DFT results

compound & case & functional & remark & result \\
\hline
decomposition of surface-bound SiHF3 to surface-bound SiF3 and hydrogen adatom on Ir(100) & - & harmonic transition-state theory on rev-vdW-DF2 & this method missed its lab check on barriers; it probably has a faster way to split; no saddle was found on the path; a reactant or product has no intact minimum & log10 of the backward rate constant in s⁻¹ (300 °C, per site at unit coverages) -1.6 \\
reaction RhO(EtCp)* → RhO* + (EtCp)* on Rh(100) & - & harmonic transition-state theory on optB88-vdW//rev-vdW-DF2 & the same calculation in rev-vdW-DF2 missed its lab check on barriers; further bonds break past the saddle & log10 of the backward rate constant in s⁻¹ (300 °C, per site at unit coverages) 5.9 \\
the reaction HCHO* → CH2* + O* on Ru(0001) precovered with 5.9 C2H5 per nm² & 1.02 nm² cell & harmonic transition-state theory on rev-vdW-DF2 & this method missed its lab check on clean surfaces' barriers; the layer rearranges into a higher form than its reference, and a lower one may exist & log10 of the backward rate constant in s⁻¹ (300 °C, per site at unit coverages) -4.4 \\
conversion of Mo(C6H6)* to C6H6* and Mo* on the oxygen-covered (16.2 atoms/nm²) (321) face of molybdenum & cell cross-section 1.11 nm^2 & harmonic transition-state theory on rev-vdW-DF2 & this method missed its lab check on clean surfaces' barriers; the surface itself rearranges; the layer rearranges into a higher form than its reference, and a lower one may exist; a lower path may have been missed; only an estimate, as no saddle converged & log10 of the backward rate constant in s⁻¹ (300 °C, per site at unit coverages) 12.9 \\
reaction Mo(PF3)* → Mo* + PF3* on Mo/Si-terminated tetragonal MoSi2(110) & - & harmonic transition-state theory on RPBE//rev-vdW-DF2 & the saddle has no imaginary mode on a rigid slab & log10 of the backward rate constant in s⁻¹ (300 °C, per site at unit coverages) 11.8 \\
reaction Mo(cyclo[CCHCHCHCH])(Cp)* → Mo(Cp)* + cyclo[CCHCHCHCH]* on Mo/N-terminated β-Mo2N(001) & - & harmonic transition-state theory on r2SCAN+rVV10//rev-vdW-DF2 & the same calculation in rev-vdW-DF2 missed its lab check on barriers; the saddle has no imaginary mode on a rigid slab; the barrier may be too low, as DFT didn't follow the whole path; the barrier may be far too high, as the path may not begin at the reactant's lowest pose & log10 of the backward rate constant in s⁻¹ (300 °C, per site at unit coverages) 4.0 \\
elementary step SiH2I2(ads) → SiH2I(ads) + I(ads) on CO-precovered (5.7 nm⁻²) δ-Ni2Si(100) with Ni termination, indexed in the b < a < c setting & cell cross-section 1.05 nm^2 & harmonic transition-state theory on rev-vdW-DF2 & this method missed its lab check on clean surfaces' barriers; the layer rearranges into a higher form than its reference, and a lower one may exist & log10 of the backward rate constant in s⁻¹ (300 °C, per site at unit coverages) 2.5; log10 of the reaction probability per collision from the gas (300 °C, if the layer doesn't block it) 0.0 \\
elementary step Si3H8* → SiH3SiHSiH3* + H* on the Si-precovered (15.8 per nm²) Si-terminated PtSi(011) surface, axes b < a < c & cell cross-section 1.58 nm^2 & harmonic transition-state theory on optB88-vdW//rev-vdW-DF2 & the same calculation in rev-vdW-DF2 missed its lab check on clean surfaces' barriers; the surface itself rearranges; the layer rearranges into a lower form than its reference; an adsorbed state may be short-lived; the search may have missed a lower arrangement of the layer & log10 of the backward rate constant in s⁻¹ (300 °C, per site at unit coverages) -6.6 \\
decomposition of SiCl3I* to SiCl2I* and Cl* on the Sc/Si-terminated (010) surface of ScSi indexed with c < a < b & - & harmonic transition-state theory on r2SCAN+rVV10//rev-vdW-DF2 & the same calculation in rev-vdW-DF2 missed its lab check on barriers; it probably has a faster way to split; only an estimate, as no saddle converged; a reactant or product has no intact minimum & log10 of the backward rate constant in s⁻¹ (300 °C, per site at unit coverages) -25.0 \\
AlH(CH3)2I* + Cu* ⟶ Al(CH3)2I* + CuH* on the mixed Al-Cu termination of the θ phase of CuAl2, (101) face & - & harmonic transition-state theory on rev-vdW-DF2 & this method missed its lab check on barriers; an adsorbate has partly split; further bonds break past the saddle & log10 of the backward rate constant in s⁻¹ (300 °C, per site at unit coverages) 11.2 \\
splitting of SiICH2CHCH2* into CH2CHCH2* + SiI* on the mixed cobalt/silicon-terminated CoSi2(110) surface & - & harmonic transition-state theory on r2SCAN+rVV10//rev-vdW-DF2 & the same calculation in rev-vdW-DF2 missed its lab check on barriers & log10 of the backward rate constant in s⁻¹ (300 °C, per site at unit coverages) 2.3 \\
Ni(acac)2(ads) + O(ads) → Ni(acac)(ads) + CH3C(O)2CHC(CH3)O(ads) on Ni(111) & acac: acetylacetonate & harmonic transition-state theory on r2SCAN+rVV10//rev-vdW-DF2 & the same calculation in rev-vdW-DF2 missed its lab check on barriers & log10 of the backward rate constant in s⁻¹ (300 °C, per site at unit coverages) 9.4 \\